First-principles data

When MnS3O9 (space group Cc, monoclinic) is calculated with r2SCAN+U, the me* along c is 5.7 m0 and the me* (⊥ bc) is 47 m0.
We ran r2SCAN+rVV10 on bismuth telluroiodide (BiTeI) (space group P3m1, trigonal) and found that its electron effective mass in the ab plane is 0.29 m0 and its me* along c is 0.96 m0.
We ran r2SCAN+rVV10 on C3H6N8 (space group P-1, triclinic) and found that its electron effective mass along a direction 13° from the reciprocal axis c* is 7.3 m0, its effective electron mass at 2° to the [1−10] direction is 9.9 m0 and its effective electron mass at 14° to the [110] direction is 21 m0.
When Na2CaIrCl8 (space group P2/m) is calculated with r2SCAN+rVV10, the effective electron mass at 7° to the [10−1] direction is 33 m0.
When BaSm2CoO5 (space group Immm, orthorhombic) is calculated with r2SCAN+U, the me* along c is 0.59 m0, the electron m* (∥ b) is 0.96 m0 and the electron mass parallel to the a-axis is 1.2 m0.
When CaSiF6·2H2O (space group P21/c) is calculated with r2SCAN, the electron effective mass along a direction 10° from the reciprocal axis c* is 0.57 m0, the me* (10° from [100]) is 0.59 m0 and the electron m* (∥ b) is 0.61 m0.
We ran r2SCAN+rVV10 on IrSbS4 (space group C2/m, monoclinic) and found that its electron m* (∥ b) is 0.38 m0, its electron effective mass along a direction 4° from the reciprocal axis c* is 0.58 m0 and its me* (4° from [100]) is 1.5 m0.
When Li3TbDy2S6 (space group C2/m, monoclinic) is calculated with r2SCAN, the electron m* (∥ b) is 0.44 m0, the electron mass parallel to the a-axis is 0.44 m0 and the out-of-plane (⊥ ab) electron effective mass m* is 0.55 m0.
We ran r2SCAN+rVV10 on LiTlRuCl6 (space group P312, trigonal) and found that its electron effective mass in the ab plane is 37 m0.
We ran r2SCAN on LaTaRh2Sb2 (space group Pmn2_1, orthorhombic) and found that its electron m* (∥ b) is 0.37 m0, its electron mass parallel to the a-axis is 0.44 m0 and its me* along c is 1.2 m0.
When C3H7N3O3S (space group P21/c) is calculated with r2SCAN+rVV10, the electron mass parallel to the a-axis is 4.1 m0 and the electron m* (∥ b) is 22 m0.
We ran r2SCAN+rVV10 on Rb2NaGaCl6 (space group P-3m1, trigonal) and found that its electron effective mass in the ab plane is 0.54 m0 and its me* along c is 1.5 m0.
We ran r2SCAN+rVV10 on Sr2CaAl2As4 (space group C2/m, monoclinic) and found that its electron m* (∥ b) is 0.12 m0, its electron effective mass along a direction 7° from the reciprocal axis c* is 0.62 m0 and its me* (7° from [100]) is 1.5 m0.
We ran r2SCAN+U+rVV10 on CsYCrCl6 (space group C2, monoclinic) and found that its effective electron mass at 2° to the [101] direction is 9.7 m0 and its electron m* (∥ b) is 21 m0.
When Cs2LiAgCl4 (space group P4mm) is calculated with r2SCAN+rVV10, the electron effective mass in the ab plane is 0.41 m0 and the me* along c is 0.47 m0.
We ran r2SCAN+U on Zn2GaV3O8 (space group R-3) and found that its electron effective mass in the ab plane is 14 m0.
We ran r2SCAN on MgMoO4 (space group P2/c) and found that its [101]-direction electron mass is 1.9 m0, its electron m* (∥ b) is 2.8 m0 and its effective electron mass at 4° to the [10−1] direction is 5.3 m0.
We ran r2SCAN on Ba2CuF6 (space group C2/m, monoclinic) and found that its electron m* (∥ b) is 15 m0.
When Ca4GeN4 (space group P-1, triclinic) is calculated with r2SCAN, the effective electron mass at 14° to the [10−1] direction is 0.34 m0, the effective electron mass at 10° to the [1−11] direction is 0.36 m0 and the effective electron mass along a direction 12° from [010] is 0.46 m0.
We ran r2SCAN+U on ScZrMoO6 (space group P4_2nm, tetragonal) and found that its electron effective mass in the ab plane is 6.5 m0 and its me* along c is 2.8 m0.
When RbAuGa2Br8 (space group P-3, trigonal) is calculated with r2SCAN+rVV10, the electron effective mass in the ab plane is 0.36 m0 and the me* along c is 0.33 m0.
We ran r2SCAN+U on MgNi2IrO6 (space group R3) and found that its electron effective mass in the ab plane is 0.96 m0 and its me* along c is 3.4 m0.
We ran r2SCAN on K3ErSb2O6 (space group P-3m1, trigonal) and found that its electron effective mass in the ab plane is 0.68 m0 and its me* along c is 1.0 m0.
When K5AuP2 (space group P6_3/mmc, hexagonal) is calculated with r2SCAN+rVV10, the electron effective mass in the ab plane is 0.41 m0 and the me* along c is 0.23 m0.
We ran r2SCAN on Ba3AgSi2O8 (space group C2/m, monoclinic) and found that its electron m* (∥ b) is 3.4 m0, its effective electron mass at 14° to the [101] direction is 3.5 m0 and its effective electron mass at 21° to the c direction is 28 m0.
We ran r2SCAN+rVV10 on K2BaNpS4 (space group P2/m, monoclinic) and found that its electron m* (∥ b) is 4.7 m0 and its me* (2° from [100]) is 11 m0.
We ran r2SCAN on rhombohedral PbNb2O6 (space group R3m) and found that its electron effective mass in the ab plane is 5.6 m0.
When CH3CoNa3O7P2 (space group P2_1/m, monoclinic) is calculated with r2SCAN+rVV10, the electron m* (∥ b) is 28 m0.
When GdInPo2 (space group R-3m, rhombohedral) is calculated with r2SCAN+rVV10, the electron effective mass in the ab plane is 0.44 m0 and the me* along c is 3.6 m0.
We ran r2SCAN on Pb4Ti2Ta2O13 (space group Imm2, orthorhombic) and found that its electron m* (∥ b) is 0.36 m0, its electron mass parallel to the a-axis is 0.37 m0 and its me* along c is 0.41 m0.
When K3Y3NpSe8 (space group R-3m, rhombohedral) is calculated with r2SCAN+rVV10, the electron effective mass in the ab plane is 2.8 m0.
When YBiWO6 (space group P-31c, trigonal) is calculated with r2SCAN, the electron effective mass in the ab plane is 0.92 m0 and the me* along c is 0.68 m0.